DFT-HSE06 run on Au_S point defect in suspended monolayer 2H-WS2 (remark: such values missed their lab check) finished: E(1+/0) - E_VBM = 1.01 eV, E_CBM - E(1+/0) = 1.36 eV, (+1/0) charge transition level relative to the vacuum level = -5.11 eV, E(0/1-) - E_VBM = 2.06 eV, E_CBM - E(0/1-) = 0.30 eV, (0/-1) charge transition level relative to the vacuum level = -4.05 eV